{"compound": "ordered Mg0.5Cd0.5O", "space_group": "P4/mmm", "method": "rSCAN", "bulk modulus B0 [GPa]": 157}
{"compound": "AuIn4", "space_group": "Ccce", "method": "PET-OMat-S (machine-learned potential)", "bulk modulus B0 [GPa]": 43}
{"compound": "L12 AgPt3", "space_group": "Pm-3m", "method": "EAM (force field)", "bulk modulus B0 [GPa]": 258}
{"compound": "Al5As3PSb", "space_group": "Imm2", "method": "PBE", "bulk modulus B0 [GPa]": 66}
{"compound": "Al2As2GaIn3Sb4", "space_group": "Cm", "method": "MACE-MPA-0 (machine-learned potential)", "bulk modulus B0 [GPa]": 48}
{"compound": "ordered K0.5Na0.5I", "space_group": "R-3m", "method": "PET-OMat-S (machine-learned potential)", "bulk modulus B0 [GPa]": 13}
{"compound": "Ge7Si4Sn", "space_group": "P3m1", "method": "GFN1-xTB (tight binding)", "bulk modulus B0 [GPa]": 72}
{"compound": "Hg2S2Se2TeZn3", "space_group": "Pm", "method": "Stillinger-Weber (force field)", "bulk modulus B0 [GPa]": 66}
{"compound": "thallium gallium telluride (TlGaTe2)", "space_group": "I4/mcm", "method": "PBEsol", "bulk modulus B0 [GPa]": 29}
{"compound": "CoNiO3", "space_group": "R3c", "method": "SevenNet-l3i5 (machine-learned potential)", "bulk modulus B0 [GPa]": 174}
{"compound": "GaAl2PAs2", "space_group": "Cm", "method": "PBEsol", "bulk modulus B0 [GPa]": 76}
{"compound": "CsRbO6Cl2", "space_group": "R3m", "method": "MACE-MPA-0 (machine-learned potential)", "bulk modulus B0 [GPa]": 14}
{"compound": "CrMo2N3", "space_group": "P-6m2", "method": "MACE-MPA-0 (machine-learned potential)", "bulk modulus B0 [GPa]": 392}
{"compound": "As5Ga3In3Sb", "space_group": "Cm", "method": "PBEsol", "bulk modulus B0 [GPa]": 58}
{"compound": "AlCs2GaS4", "space_group": "C2", "method": "SevenNet-l3i5 (machine-learned potential)", "bulk modulus B0 [GPa]": 12}
{"compound": "Ge2Si3Sn", "space_group": "P3m1", "method": "PBEsol", "bulk modulus B0 [GPa]": 72}
{"compound": "Bi4ClO4P", "space_group": "C2/m", "method": "MACE-MPA-0+D3(BJ) (machine-learned potential)", "bulk modulus B0 [GPa]": 57}
{"compound": "zinc-blende Si0.5Ge0.5", "method": "rev-vdW-DF2", "bulk modulus B0 [GPa]": 73}
{"compound": "NiPd2Sb4", "space_group": "Cm", "method": "SevenNet-0 (machine-learned potential)", "bulk modulus B0 [GPa]": 82}
{"compound": "LaCeB4C4", "space_group": "P4/m", "method": "SevenNet-0 (machine-learned potential)", "bulk modulus B0 [GPa]": 145}
{"compound": "BaNb3O9Sr2", "space_group": "P-3m1", "method": "MACE-MPA-0 (machine-learned potential)", "bulk modulus B0 [GPa]": 165}
{"compound": "GeO8SiSn2", "space_group": "Immm", "method": "rigid-ion Morse (force field)", "bulk modulus B0 [GPa]": 253}
{"compound": "HfS3SeSn", "space_group": "C2/m", "method": "PBE+D3(BJ)", "bulk modulus B0 [GPa]": 36}
{"compound": "C5Hf2NbTaW", "space_group": "Cm", "method": "PET-OMat-S (machine-learned potential)", "bulk modulus B0 [GPa]": 280}
{"compound": "K4MgNi3F12", "space_group": "Im-3m", "method": "PET-OMat-S+D3(BJ) (machine-learned potential)", "remark": "not the ground state", "bulk modulus B0 [GPa]": 78}
{"compound": "Ni3AgCu2Sn2", "space_group": "Cmmm", "method": "MACE-MPA-0 (machine-learned potential)", "bulk modulus B0 [GPa]": 125}
{"compound": "AlInS3", "space_group": "R32", "method": "PET-MAD-S 1.6+D3(BJ) (machine-learned potential)", "bulk modulus B0 [GPa]": 95}
{"compound": "ordered Ba0.5Sr0.5", "space_group": "Pm-3m", "method": "r2SCAN", "bulk modulus B0 [GPa]": 10}
{"compound": "PdPt5Ge3", "space_group": "Amm2", "method": "PBEsol", "bulk modulus B0 [GPa]": 209}
{"compound": "zinc-blende cadmium telluride", "method": "PBE", "bulk modulus B0 [GPa]": 36, "expt.": "bulk modulus 42.4 GPa (cubic, 298 K)"}
{"compound": "ordered Ga0.75Al0.25N", "space_group": "Pm", "method": "GFN1-xTB (tight binding)", "bulk modulus B0 [GPa]": 97}
{"compound": "PS2Sb2", "space_group": "C2/m", "method": "PET-OMAD-S (machine-learned potential)", "bulk modulus B0 [GPa]": 36}